Computed values

compound, symmetry, case, theory, result
Ir₈Ru, -, "(110) thin film, approximately 12 Å thick, {100} in cubic notation, with gold replacing the outermost iridium", r²SCAN, E_vac − EF 5.2 eV
Nb5MoC6, P-62m, -, r²SCAN, ρ 7.695 g/cm^3; average nearest-neighbor distance 2.243 Å; cell length a 5.251 Å; cell length c 5.715 Å; avg. distance from Mo to its 6 NNs 2.225 Å; avg. distance from Nb to its 6 NNs 2.267 Å